Simulation summary

r2SCAN+rVV10 run on R-3m Sb(0001) on P4/nmm TaMoN(001) finished: work of separation = 0.92 J/m², shortest distance across = 2.90 Å, contact potential = 1.47 eV
HSE06 with r2SCAN's spin-orbit shift run on monolayer PtTeSe stacked on monolayer WSSe finished: calculated lower sheet's gap = 1.904 eV, calculated upper sheet's gap = 1.131 eV
r2SCAN+rVV10 with HSE06 band edges run on V(110) deposited on cubic CdSe(110) (remark: this method failed a lab check: a barrier's change between two metals on one substrate) finished: electron barrier = -0.41 eV, hole barrier = 1.80 eV
r2SCAN+rVV10 run on ScNiBi(110) with a TaB2(10-11) overlayer (remark: this method failed a lab check: work of separation) finished: work of separation = 2.27 J/m²
a dielectric-dependent hybrid+SOC run on β-Al0.5In0.25Ga1.25O3/β-Al0.25In0.25Ga1.5O3 on β-Ga2O3(001) finished: electron barrier from the first layer into the second = -0.180 eV, calculated first layer's gap = 5.159 eV, calculated second layer's gap = 5.036 eV
r2SCAN+rVV10 with HSE06 band edges run on monolayer WS2 on Ta(111) (remark: this method failed a lab check: a barrier's change between two contacts, against spectra) finished: electron barrier = 0.631 eV, hole barrier = 1.435 eV
DFT (r2SCAN) run on Au contact to Si(111) finished: interface energy = 0.47 J/m²
r2SCAN with HSE06's opening run on amorphous SiO2/largely crystalline HfO2 with an oxide layer whose cations are 50% Bi and 50% Ca (remark: a learned potential made the glass) finished: calculated slab gap = 4.305 eV
r2SCAN+rVV10 run on W(110) on O-ended PdCoO2(0001) (delafossite structure) finished: spacing = 1.62 Å
r2SCAN+rVV10 run on NiAl(110) on YF3(001) (β-YF3 structure) finished: spacing = 1.97 Å
r2SCAN+rVV10 run on monolayer phosphorene stacked on monolayer MgAl2S4 finished: binding energy = 14.93 meV/Å², spacing = 3.608 Å, interface dipole = 0.101 eV
r2SCAN+rVV10 run on CaPtF6(11-20) with a BaO2(001) overlayer finished: work of separation = 0.63 J/m², shortest distance across = 2.23 Å, interface dipole = -1.50 eV
r2SCAN+rVV10 run on MgPdF6(11-20) with a NbBO4(110) overlayer finished: work of separation = 0.89 J/m², shortest distance across = 1.87 Å, interface dipole = -0.17 eV
r2SCAN+rVV10 run on interface between Ni(111) and β-NaFeO2-structured MgSiN2(100) finished: spacing = 1.79 Å
r2SCAN with hybrid band edges run on a-In0.6Ga0.4O1.5–GaN interface (remark: a learned potential made the glass) finished: hole barrier = 1.158 eV
r2SCAN with HSE06 band edges run on V2AlC on Ge(111) (remark: this method failed its lab check) finished: electron barrier = 0.71 eV, hole barrier = -0.05 eV